Computed values

Cs2NiO2(1 1 0) slab in I4/mmm
functional: r2SCAN+U
valence band maximum below the vacuum level: 4.3 eV

ErNbO4(0 1 0) slab in C2/c
functional: DFT-r2SCAN
remark: 4f levels left out
valence band maximum below the vacuum level: 7.9 eV

Tl2SnSe5 in I4/mcm, (110) surface
functional: r2SCAN+rVV10
valence band maximum below the vacuum level: 4.4 eV

Ca3PbTe4(2 0 1) slab in Cmmm
functional: r2SCAN+rVV10
valence band maximum below the vacuum level: 5.1 eV

InVO4(0 1 1) slab in Cmcm
functional: r2SCAN+rVV10
valence band maximum below the vacuum level: 7.9 eV

BaHfN2(0 0 1) slab in P4/nmm
functional: DFT-r2SCAN
valence band maximum below the vacuum level: 2.1 eV

Mg2NF in I41/amd, (001) surface
functional: DFT-r2SCAN
valence band maximum below the vacuum level: 4.2 eV

takedaite (Ca3(BO3)2), (0001) facet
functional: DFT-r2SCAN
valence band maximum below the vacuum level: 5.5 eV

KNd2NbO6 in P21/c, (011) surface
functional: DFT-r2SCAN
remark: 4f levels left out
valence band maximum below the vacuum level: 4.2 eV

AlAsO4(1 0 0) slab in I-4
functional: DFT-r2SCAN
valence band maximum below the vacuum level: 8.8 eV

Sr2SeS in R-3m, (10-14) surface
functional: r2SCAN+rVV10
valence band maximum below the vacuum level: 4.7 eV

ZnTiN2(10-14) slab in R-3m
functional: DFT-r2SCAN
valence band maximum below the vacuum level: 4.5 eV

Nd3BiO6(0001) slab in R-3
functional: DFT-r2SCAN
remark: 4f levels left out
valence band maximum below the vacuum level: 3.9 eV

Mg3Hg2Se5 in C2, (101) surface
functional: r2SCAN+rVV10
valence band maximum below the vacuum level: 6.1 eV

Zn3SeS2 in Cc, (010) surface
functional: DFT-r2SCAN
valence band maximum below the vacuum level: 6.2 eV

CuAu-type AgInS2(0 0 1) slab
functional: r2SCAN+rVV10
valence band maximum below the vacuum level: 5.5 eV

CuInSnSe4(1 0 0) slab in I-4
functional: r2SCAN+rVV10
valence band maximum below the vacuum level: 5.7 eV

γ-Ca2SiO4 in Pnma, (100) surface
functional: DFT-r2SCAN
valence band maximum below the vacuum level: 4.5 eV

NaPaO3 in Pnma, (121) surface
functional: r2SCAN+rVV10
valence band maximum below the vacuum level: 5.8 eV

Bi2SiTe4(0001) slab in R-3m
functional: r2SCAN+rVV10
valence band maximum below the vacuum level: 5.1 eV

AgCu2PS4(0 1 0) slab in Pmn21
functional: DFT-r2SCAN
valence band maximum below the vacuum level: 5.3 eV

Mg2In2Te5(4 0 -3) slab in C2
functional: DFT-r2SCAN
valence band maximum below the vacuum level: 5.7 eV

Sr3Mg8V(PO4)8(02-21) slab in P-3
functional: DFT-r2SCAN
valence band maximum below the vacuum level: 3.1 eV

Li2(BF4)F in C2/c, (11-1) surface
functional: DFT-r2SCAN
valence band maximum below the vacuum level: 8.7 eV